Simulation summary

Crystal & System & Theory & Remark & Result \\
\hline
gaseous PdF2 & name: palladium difluoride & CCSD(T)//ωB97X-D3(BJ) & not checked against measurements; a ground state's spin is unsure & vertical IP 11.74 eV; adiabatic IP 11.56 eV; vertical first electron affinity 3.27 eV; EA_ad 3.52 eV \\
gaseous LaCl2(OiPr) & name: dichloro(isopropoxo)lanthanum & B2GP-PLYP-D3(BJ)//ωB97X-D3(BJ) & not checked against measurements & vertical IP 10.07 eV; adiabatic IP 9.19 eV; vertical first electron affinity 0.95 eV; EA_ad 1.03 eV; vertical detachment energy of the anion 1.16 eV \\
gaseous Si(allyl)Me3 & name: (allyl)trimethylsilane & B2GP-PLYP-D3(BJ)//ωB97X-D3(BJ) & not checked against measurements & vertical IP 8.90 eV; adiabatic IP 8.19 eV \\
gaseous ReO2(NH2) & name: amidodioxorhenium & ωB97M-V//ωB97X-D3(BJ) & not checked against measurements & vertical IP 9.19 eV; adiabatic IP 9.08 eV; vertical first electron affinity 0.88 eV; EA_ad 1.62 eV \\
gaseous Mo(EtCp)H2 & name: (ethylcyclopentadienyl)dihydridomolybdenum & PBE0-D3(BJ)//ωB97X-D3(BJ) & not checked against measurements & vertical IP 7.56 eV; IE_ad (rearranged cation structure) 6.38 eV; vertical first electron affinity 0.70 eV \\
gaseous CoCp(OH2) & name: aqua(cyclopentadienyl)cobalt & PBE0-D3(BJ)//ωB97X-D3(BJ) & not checked against measurements & vertical IP 5.92 eV; adiabatic IP 5.78 eV; vertical first electron affinity 0.27 eV; adiabatic electron affinity (rearranged anion) 1.27 eV; VDE of the rearranged anion 1.32 eV \\
gaseous SiCl(OH) & name: chloro(hydroxo)silicon & r²SCAN-D4//ωB97X-D3(BJ) & not checked against measurements & vertical IP 9.83 eV; adiabatic IP 9.13 eV; vertical first electron affinity 0.32 eV; EA_ad 0.59 eV; vertical detachment energy of the anion 0.83 eV \\
gaseous SnHI3 & name: hydridotriiodotin & PBE0-D3(BJ)//ωB97X-D3(BJ) & not checked against measurements & vertical IP 9.20 eV; adiabatic IP 9.00 eV; EA_ad 2.34 eV \\